{"formula": "perovskite YTiO3", "sg": "Pnma", "xc": "BLYP", "C33 [GPa]": 280, "C44 [GPa]": 65.1, "C66 [GPa]": 86.8}
{"formula": "rock-salt YbS", "sg": "Fm-3m, No. 225", "xc": "revTPSS", "C33 [GPa]": 198, "C44 [GPa]": 39.5, "C66 [GPa]": 39.5}
{"formula": "BaTiSi3O9", "sg": "P-6c2", "xc": "r2SCANh", "C33 [GPa]": 230, "C44 [GPa]": 60.9, "C66 [GPa]": 65.5}
{"formula": "calcite-type ZnCO₃", "xc": "r2SCANh", "C33 [GPa]": 169, "C44 [GPa]": 46.7, "C66 [GPa]": 77.0}